First-principles data

According to r2SCAN+rVV10//rev-vdW-DF2, Ir(CH2CHCH2) adsorbed on Al/Ir-terminated IrAl(110) (remark: the same calculation in rev-vdW-DF2 missed its lab check) has a formation energy relative to Ir(s), CH$_4$(g) and H$_2$(g) of 3.29 eV.
According to ωB97M-V//ωB97X-D3(BJ), the gas-phase dissociative electron attachment e⁻ + Al(Me-amd) → Al + Me-amd⁻ (Me-amd: N,N'-dimethylacetamidinato) (remark: not checked against measurements) has a thermochemical threshold E$_{th}$(0 K) of 2.72 eV.
According to r2SCAN meta-GGA, the 12 non-hydroxyl O atoms (those within 4 Å of the defect) at interstitial H (charge -1; as a hydroxyl; nearest metals In at 2.5 Å, Zn at 2.6 Å, In at 2.6 Å, Ga at 2.8 Å and Zn at 2.8 Å) in amorphous InGaZnO$_4$ cooled from the melt at 3 K/ps (remark: not checked against measurements; a learned potential made the glass; it may ionize in a larger cell; metals trap two of the electrons, and in HSE06 such forms are almost never as stable as charge +1; without the cell's charged background, about 0.2 eV higher per unit of positive charge) has an average defect-induced change in the initial-state O 1s binding energy of the same atoms of -0.05 eV.
According to r2SCAN+rVV10, a surface Ga atom (bonded to 3 N, and to C of the adsorbate; 0.2 Å above the adsorbate-free surface's top heavy atom) beside reacted SiMe3(NMe2) (split into C4H12NSi (on Ga and N) and CH3 (on Ga)) on bare GaN(10-10) (coverage 1.01 per nm²) (remark: other products may be lower) has a min. Ga-N bond distance of 1.97 angstrom, a maximum Ga–N bond length of 2.06 angstrom and a distance from surface Ga to the bonded C atom of the adsorbate of 1.98 angstrom.
According to HSE06-D3(BJ)//r2SCAN+rVV10, the etch step *Al + *NH + HCl(g) + H2O(g) → *Al-Cl + *NH-H + H2O(g) (HCl splitting its H-Cl bond over Al and NH, with H2O as the proton's relay) on AlN(10$\bar{1}$0) with all outermost Al and N atoms singly capped by F and H respectively (0.93 nm² cell) (remark: not checked against measurements; a better way to the gas may need less) has a desorption energy E$_{des}$ of the volatile product of 0.60 eV.
According to PBEsol on r2SCAN+rVV10 geometries, an antipolar o-ZrO$_2$ (211) film (Pbca, freestanding, 5 cation layers thick) (indexed on a 10.1 × 5.3 × 5.1 Å cell, with 4 H2O taken up on each face per 91 Å² cell) (remark: not checked against measurements; sensitive to the arrangement of H) has a vacuum-level difference ΔE$_{vac}$ between the two sides (absolute value) of 0.00 eV.
At the vdW-DF2 level, SiCl$_2$ on the bare TiN(100) surface (coverage 0.86 per nm², intact) (remark: the same calculation in r2SCAN+rVV10 missed its lab check) shows an adsorption energy (negative if bound) of -1.72 eV.
At the rev-vdW-DF2 level, Ni/Si-terminated NiSi(111) with adsorbed CH$_2$CCC shows a shortest C–Si bond length between adsorbate and surface of 1.87 angstrom, a shortest C–Ni bond length between adsorbate and surface of 2.08 angstrom, a maximum C–C bond distance in the adsorbate of 1.48 angstrom and a d_C–H of the adsorbed species of 1.09 angstrom.